Q: What does r2SCAN+rVV10 give for Ga4Bi3As(211) surface in P-43m, #215?
A: The surface energy γ is 0.7 J/m2.

Task: estimate the r²SCAN result for the (111) surface of Ti4MnCo3 in Im-3m.
Answer: surface energy γ 2.6 J/m2

Q: What does r²SCAN give for the (110) surface of Rb8Ag2WS8 in C2 (remark: may be polar)?
A: The surface energy γ is 0.2 J/m2.

Q: What does r²SCAN give for LiTaNb2N4(100) surface in Pnnm, #58?
A: The surface energy γ is 2.4 J/m2.

Task: estimate the r²SCAN result for the (101) surface of WSi in P4/nmm.
Answer: surface energy γ 2.7 J/m2

Q: What does r²SCAN give for BeB9O13(OH)3(100) surface in P1, #1?
A: The surface energy γ is 0.5 J/m2.

Task: estimate the r²SCAN result for the (112) surface of Li2MgZnP2 in P-4m2.
Answer: surface energy γ 0.8 J/m2

Q: What does r²SCAN give for Ta2Nb6Ge(01-12) surface in R-3, #148?
A: The surface energy γ is 2.3 J/m2.

Q: What does r2SCAN+rVV10 give for the (11-23) surface of Tb2OI2 in R-3m?
A: The surface energy γ is 0.3 J/m2.

Q: What does r²SCAN give for the (111) surface of Fe9Si in P4/mmm?
A: The surface energy γ is 2.4 J/m2.

Task: estimate the r²SCAN result for Mn5O8(110) surface in C2/m, #12.
Answer: surface energy γ 1.1 J/m2

Task: estimate the r²SCAN result for Na3Sr5Nb4V4O24(110) surface in C2, #5.
Answer: surface energy γ 1.1 J/m2

Task: estimate the r²SCAN result for ordered Zr0.5Ti1.5Mn3Co(0001) surface in P3m1, #156.
Answer: surface energy γ 2.3 J/m2

Task: estimate the r2SCAN+rVV10 result for ordered Mg0.125Hg0.875Te(11-26) surface in R3m, #160.
Answer: surface energy γ 0.3 J/m2

Task: estimate the r²SCAN result for the (001) surface of B4N4Se3 in P2.
Answer: surface energy γ 0.0 J/m2

Task: estimate the r²SCAN result for the (140) surface of InCrO3 in Pnma.
Answer: surface energy γ 1.8 J/m2

Task: estimate the r²SCAN result for Y2CrZrO6(11-2) surface in P21/c, #14.
Answer: surface energy γ 1.1 J/m2

Q: What does r²SCAN give for NaBaAlWO6(110) surface in P42/mmc, #131 (remark: may be polar)?
A: The surface energy γ is 1.1 J/m2.

Task: estimate the GGA-PBEsol result for the (203) surface of Co2Rh in Pnma.
Answer: surface energy γ 2.5 J/m2

Task: estimate the r2SCAN+rVV10 result for As4Te4(20-1) surface in P21/c, #14.
Answer: surface energy γ 0.2 J/m2

Q: What does r2SCAN+U give for CuNOF4(001) surface in Cc, #9 (remark: may be polar)?
A: The surface energy γ is 0.6 J/m2.

Task: estimate the r²SCAN result for TcMn4OsZn2C(010) surface in Pmmm, #47.
Answer: surface energy γ 2.0 J/m2

Q: What does r²SCAN give for the (0001) surface of In6ReO12 in R-3?
A: The surface energy γ is 0.8 J/m2.

Task: estimate the r²SCAN result for a (114) slab of bismuth phosphate (BiPO4) in I41/a, #88 (remark: perhaps lowered by a distortion).
Answer: surface energy γ 0.7 J/m2

Q: What does r²SCAN give for the (10-10) surface of Ti2CuZn3 in P63/mmc?
A: The surface energy γ is 1.7 J/m2.

Task: estimate the r²SCAN result for Nb4CrC4(130) surface in I4/m, #87.
Answer: surface energy γ 2.0 J/m2

Task: estimate the GGA-PBEsol result for V12Cu3Ga4AlN4(01-12) surface in R3, #146.
Answer: surface energy γ 2.6 J/m2

Task: estimate the r²SCAN result for the (111) surface of CrSi in P213.
Answer: surface energy γ 2.1 J/m2

Q: What does r2SCAN+rVV10 give for ScZrF7(100) surface in Cmcm, #63?
A: The surface energy γ is 0.5 J/m2.

Q: What does r²SCAN give for ScBe4C2N(0001) surface in R3m, #160 (remark: may be polar)?
A: The surface energy γ is 1.7 J/m2.

Q: What does r2SCAN+U+rVV10 give for FeWCl6(031) surface in Pmma, #51 (remark: perhaps lowered by a distortion)?
A: The surface energy γ is 0.1 J/m2.

Task: estimate the r²SCAN result for a (100) slab of Mn2O(PO4) in C2/c, #15.
Answer: surface energy γ 0.8 J/m2